Calculated properties

- Y3IrAl3SnGe [P3], neutral Ir on the Al site, 27-atom supercell, referenced to the pure elements: r²SCAN+D3(BJ) (remark: doubtful: it includes the strain energy of another functional's geometry) defect formation energy 0.27 eV
- RuPdGa2 [Fm-3m], neutral Pd on the Ga site, 32-atom supercell, referenced to the pure elements: LDA (remark: doubtful: it includes the strain energy of another functional's geometry) defect formation energy 0.61 eV
- YSc2Pd4In [R-3m], neutral Y-on-In antisite, 32-atom cell, from the pure elements: PET-OMat-S (machine-learned potential) defect formation energy -0.10 eV
- Ni [R-3m], neutral Ni vacancy (site 1 of 2), 27-atom cell, from the pure elements: MEAM (force field) defect formation energy 1.49 eV
- Sb3AsTe3 [C2/m], neutral As vacancy, 42-atom cell, from the pure elements: rev-vdW-DF2 (remark: doubtful: it includes the strain energy of another functional's geometry) defect formation energy 1.43 eV
- HfTi4N4 [I4/m], neutral Ti on the Hf site, 36-atom supercell, referenced to the pure elements: PET-OMAD-S (machine-learned potential) defect formation energy -0.19 eV
- TaMoS3Se [P3m1], neutral Mo-on-S antisite (site 3 of 6), 36-atom cell, from the pure elements: rev-vdW-DF2 (remark: doubtful: it includes the strain energy of another functional's geometry) defect formation energy 4.25 eV
- ScPd5Sb [P4/mmm], neutral Sc on the Sb site, 28-atom supercell, referenced to the pure elements: LAK (remark: doubtful: it includes the strain energy of another functional's geometry) defect formation energy -0.15 eV